Computed values

[PBEsol] hcp metallic lithium: N(E) within ~0.2 eV of E_F = 0.492 states/eV per atom, average electron speed at the Fermi level = 7.659 10⁵ m/s
[PBEsol] trigonal GaBAsSb in #156: N(E) within ~0.2 eV of E_F = 0.410 states/eV per atom, average electron speed at the Fermi level = 8.358 10⁵ m/s